Crystal  Space group  System  Method  Remark  Effective mass of electrons [mₑ]
SnSSe  C2/c  free-standing 2D crystal, 3 monolayers  r²SCAN+rVV10  doubtful  0.39
Cs2Cd2SPo2  C2/m  -  r²SCAN+rVV10  -  0.18
Al4SnGeTe2  I-4  -  DFT-r2SCAN  -  0.22
Pb6TeSe3Br4  P1  -  DFT-PBEsol  -  0.27
BSe  R3m  free-standing 2D crystal, 1-layer slab  HSE06+D3  doubtful  0.28
ZrMnIrSi  F-43m  -  DFT-PBEsol  doubtful  1.12
SbAt3  R-3  free-standing 2D crystal, 1-layer slab  HSE03  -  0.24
BiSbTe2Se  -  free-standing 2D crystal  DFT-PBEsol  -  0.10
Ba2Bi2S5  C2/m  -  SOGGA  -  0.35
Ag2AlGaSe4  Pc  -  r²SCAN+SOC  -  0.14
Sn2GeSe3  P3m1  -  HISS  -  0.30
In3GaSe4  Cm  free-standing 2D crystal, 2 monolayers  HISS+SOC  -  0.17
Sr4Cu4SOSe2F4  I4mm  -  DFT-HSE06  -  0.36
CdGaAsS  R3m  -  DFT (LDA)  -  0.03
LaLu3Al4O12  Im-3m  -  AM05  -  0.47
Ga4AlP4As  I-4m2  -  mBEEF  -  0.37
Ag2GeSiS4  Pmn21  -  DFT-r2SCAN  -  0.64
RbKAg2Te2  P-3m1  -  HSE12s  -  0.14
LiLuSTe  P3m1  -  DFT-PBEsol  -  0.67
InSbO3  R-3  free-standing 2D crystal, 2 monolayers  DFT-r2SCAN  -  1.27
SnPt2Se6  P-31m  free-standing 2D crystal, 1-layer slab  rev-vdW-DF2  -  0.58
InSbS  Pm  -  HSE06+D3  -  0.33
Ag3Bi3ZrS8  R-3m  -  DFT-r2SCAN  doubtful  0.27
Al3B3N3SbP2  P31m  -  vdW-DF3-opt2  -  0.28
Hf2SnSiO8  Imm2  -  DFT-PBEsol  -  0.38
Y2PbTe4  C2/m  -  DFT-r2SCAN  -  0.29
Rb2CaBr4  C2/m  -  DFT-r2SCAN  -  0.38
Cs2PbCl2Br2  I4/mmm  -  r²SCAN+SOC  -  0.33
LuScTa2O8  P2  -  DFT-PBEsol  -  1.71
MgGa2Se2Te2  C2  -  DFT (LDA)  doubtful  0.17
HgZn2S3  P3m1  -  DFT-r2SCAN  -  0.14
Sb2Se3  -  free-standing 2D crystal  DFT-PBEsol  -  0.12